Calculated properties

MgSb4Si2Zn (space group I-4) by HSE => volume 28.8 Å³ per atom
V7Mo (space group R-3m) by r²SCAN => density 6.89 g/cm³, energy above competing phases 16 meV/atom, cohesive energy 4.83 eV/atom, states at Fermi level 1.27 per eV per atom
TmMn6Al6 (space group Imm2), (101) surface by r²SCAN => surface energy 1.66 J/m²
CuTe4Y5 (space group C2/m) by HSE => theoretical band gap 0.00 eV
CoCu2O4 (space group Fd-3m) by r2SCAN+U => energy of formation -0.82 eV per atom
In3Na2Zn (space group R-3m) by r²SCAN => volume 24.6 Å³ per atom
Cd4SSe3 (space group Pmn2_1) by derived from AMSET without the carriers' screening of phonons (r2SCAN's bands fitted to HSE06's, with spin-orbit coupling), and from the phonons' Boltzmann equation (r2SCAN+rVV10) => peak figure of merit with electrons at 900 K for the lattice scaled from 300 K 0.308
Li2CaSiO4 (space group I-42m) by r2SCAN, for one domain at 0 K => size of the longitudinal piezoelectric coefficient d along c 0.0 pC/N